DFT results

- Si [Fd-3m, cubic], Ge dopant at an Si lattice site, 1/2⟨110⟩{001} Lomer edge dislocation,, Burgers vector 1/2⟨110⟩, line along ⟨110⟩, glide plane (001), core structure: 5/7 ring, one defect per 15.4 Å of line: r²SCAN (remark: this method missed its lab check; the crystal between the cell's cores is strongly sheared) Eb to the dislocation (q = 0, Eb > 0 attractive) 0.20 eV